First-principles data

## Si(111) with one H on each top Si atom, etch step (*Si)3SiH + HF(g) + NH3(g) → (*Si)3SiF + H2(g) + NH3(g) (HF replacing H, with NH3 as the proton's relay), 1.15 nm² cell
r²SCAN+rVV10 results
silicon-fluorine distance in the transition-state geometry, for the bond that forms: 1.75 Å
nitrogen-hydrogen distance in the transition-state geometry, for the bond that forms: 1.04 Å
H-H distance at the transition state (a bond that the reaction forms): 1.68 Å
r(F-H) at the TS, bond broken: 1.71 Å
r(N-H) at the TS, bond broken: 1.04 Å
r(Si-H) at the TS, bond broken: 1.58 Å

## amorphous SiO2 with 4.1 OH per nm², etch step (*O)2SiF2 + CH2F2(g) → (*O)SiF3 + *OCH2F (CH2F2 breaking the Si-O back bond; once the site has reacted with 1 HF), at the Si that starts bonded to F at 1.57, F at 1.58, O at 1.60 and O at 1.61 Å, whose 1.61 Å bond breaks, 1.45 nm² cell
r²SCAN+rVV10 results
remark: one patch of a glass that a learned potential made; one site of one small amorphous model; the surface is metastable, as it has a lower form
Si-F distance at the transition state (a bond that the reaction forms): 1.69 Å
O-C distance at the transition state (a bond that the reaction forms): 2.30 Å
scissile F–C bond length in the transition structure: 2.26 Å
scissile Si–O bond length in the transition structure: 1.72 Å
lower bound on the wavenumber of the unstable (imaginary) mode at the TS: 251 cm^-1